According to r²SCAN ΔSCF on r²SCAN+rVV10 geometries, a surface Ru atom (bonded to 9 Ru, and to C of the adsorbate; 0.1 Å above the adsorbate-free surface's top heavy atom; one of 2 alike) beside intact adsorbed CF2 on Ru(0001) (clean surface) (coverage 0.99 per nm²) (remark: its lab check passed, but had no case like this) has a core-level Ru 3d5/2 binding energy (from the Fermi level, calibrated to one measured line) of 279.69 eV, a core-level Ru 3d5/2 binding-energy shift (relative to the substrate's own line) of -0.31 eV, an initial-state part of the Ru 3d5/2 shift (relative to the substrate's own line) of -0.29 eV and a final-state (screening) part of the Ru 3d5/2 shift (relative to the substrate's own line) of -0.02 eV.